First-principles data

At the DD-PBE0 on HSE06 geometries level, a Hf_Al-Zn_Al pair in alpha-Al2O3 (charge -1, spin 1/2, about C1 symmetry, nucleus: Al with 6 O at 1.78 to 2.01 Å, 3.63 Å from the atom with the most spin) shows a ²⁷Al CQ of -6.83 MHz and an atomic spin population (Voronoi partitioning) of 0.005 electrons.
According to r2SCAN on HSE06 geometries, Hg on Al's site in wurtzite AlN [P63mc] (charge +1, spin 1, about Cs symmetry, nucleus: Al with 4 N at 1.87 to 1.89 Å, 1.89 Å from the atom with the most spin, mean of 2 alike) (remark: the sign means little, as η is near 1) has a ²⁷Al CQ of 3.27 MHz.